We ran r²SCAN+rVV10 on monoclinic Ga3 P2 Rh1 (space group #8) and found that its density is 5.74 g/cm³, its energy above competing phases is 49 meV/atom, its cohesive energy is 4.21 eV/atom and its states at Fermi level is 0.11 per eV per atom.
When triclinic Ba3 Ca2 O5 (space group #1) is calculated with r2SCAN, the density is 5.10 g/cm³, the energy above competing phases is 52 meV/atom and the cohesive energy is 5.34 eV/atom.
When monoclinic Ga1 O3 Ru1 (space group #13) is calculated with r2SCAN, the density is 7.23 g/cm³ and the cohesive energy is 5.03 eV/atom.
We ran r2SCAN on orthorhombic Al1 Rh1 Sr1 (space group #74) and found that its density is 5.92 g/cm³, its energy above competing phases is 311 meV/atom, its cohesive energy is 4.08 eV/atom and its states at Fermi level is 0.52 per eV per atom.
When triclinic Al4 As2 Se3 (space group #1) is calculated with r²SCAN+rVV10, the density is 3.81 g/cm³, the energy above competing phases is 9 meV/atom and the cohesive energy is 4.06 eV/atom.
We ran r2SCAN on trigonal Au1 O2 P1 Sr3 (space group #156) and found that its density is 5.73 g/cm³, its energy above competing phases is 83 meV/atom, its cohesive energy is 4.62 eV/atom and its states at Fermi level is 0.05 per eV per atom.
When K8Ag2MoS8 (space group P2/c) is calculated with r2SCAN, the density is 2.27 g/cm³, the energy above competing phases is 65 meV/atom and the cohesive energy is 3.22 eV/atom.
We ran r2SCAN on orthorhombic Ba2 O7 Sb2 (space group #74) and found that its density is 6.42 g/cm³, its energy above competing phases is 19 meV/atom and its cohesive energy is 4.88 eV/atom.